Calculated properties

HfTiN2S (I4mm, No. 107) (under biaxial strain of +1% in the (001) plane) was studied in DFT (PBEsol), where its lowest zone-centre optic mode frequency (negative when imaginary) equals 66.04 1/cm.
Hg2BC2 (I4/mmm, No. 139) was studied in PET-OMat-S (machine-learned potential), where its E_f equals 1.29 eV/atom.
Within r2SCAN meta-GGA, AgHg2GaSe2S2 (Cm, No. 8) (cell parameters taken from AgHg2InSe2S2) (remark: without LO-TO splitting) is found to have a highest Γ-point phonon frequency of 318 1/cm.
Within r2SCAN meta-GGA, In4N2PSb (P3m1) (-3% biaxial strain in the (0001) plane) (remark: doubtful: the k-mesh, or the interpolation on it, may be too coarse) is found to have a lattice parameter c of 13.61 angstrom and a longest In–neighbour distance in the first coordination sphere of 2.738 angstrom.
Sc2InGaN4 (P3m1, No. 156) (uniaxially strained by +1.6% along [0001]) was studied in r2SCAN meta-GGA, where its theoretical minimum direct band gap equals 1.700 eV.
Within HISS, Ni2CuAl3 (Cmmm, No. 65) is found to have a bulk modulus K of 161 GPa.
Within r2SCAN meta-GGA, Sn5Ge4Si (Imm2, No. 44) (external pressure of 6 GPa) (remark: without LO-TO splitting) is found to have a highest Γ-point phonon frequency of 372 1/cm.
W2Se3Te (P3m1, No. 156) (under biaxial strain of +3% in the (0001) plane) was studied in r2SCAN+rVV10, where its perpendicular strain ε⊥ along the (0001) normal equals -1.337 %.
Within PET-OMAD-S (machine-learned potential), CuAlSnSe4 (I-4, No. 82) is found to have a volume per atom of 24.2 Å³/atom.
Within r2SCAN+D4, Hg2Be3S5 (R3m, No. 160) is found to have a theoretical band gap of 1.21 eV.
Cs2ZnO2 (Ibam, No. 72) was studied in r2SCAN meta-GGA, where its volume per atom equals 22.7 Å³/atom.
BaPdPt2O6 (Cmmm, No. 65) (cell parameters taken from SrPdPt2O6) was studied in r2SCAN meta-GGA, where its average nearest-neighbour interatomic distance equals 2.043 angstrom and its average distance from the Ba site to its 8 nearest neighbors equals 2.565 angstrom.
Within PBEsol+SOC, CoCu5 (P4/mmm, No. 123) (uniaxially strained by +2.25% along [001]) is found to have an electronic DOS in a window of about ±0.2 eV centered on the Fermi energy of 0.588 states/eV per atom, a maximum spin magnetic moment on a single atom of 1.643 μB and a largest single-atom μ_orb (magnitude) of 0.098 μB.
Within r2SCAN meta-GGA, YSc2In2N5 (R-3m) (-0.75% biaxial strain in the (0001) plane) is found to have a volume per atom of 12.4 Å³/atom.
NiAu (P4/nmm, No. 129) was studied in r2SCAN+rVV10, where its net magnetic moment μ equals 0.34 Bohr magnetons per atom.
Experiment gives SrAl4O7 (C2/c) an optical gap of 5.11 eV (powder, doped with 15% Dy3+, combustion synthesis, UV absorption). Within HSE06 hybrid DFT, SrAl4O7 (C2/c, No. 15) (uniaxially strained by +1% along [010]) is found to have a theoretical minimum direct band gap of 5.477 eV.